First-principles data

We ran rev-vdW-DF2 on Ni(dmap)2 adsorbed on Ni/Si-terminated NiSi(111) precovered with 2.6 H per nm² (1.54 nm² cell, dmap: 1-dimethylamino-2-propoxide) and found that its shortest Ni–Si bond length between adsorbate and surface is 2.15 Å, its d_min(Ni_ads-Ni_surf) is 2.66 Å, its shortest O–Si bond length between adsorbate and surface is 1.68 Å, its longest C-C bond length in the adsorbate is 1.54 Å, its d_Ni–O of the adsorbed species is 2.18 Å and its max. C-O bond length (adsorbate) is 1.46 Å.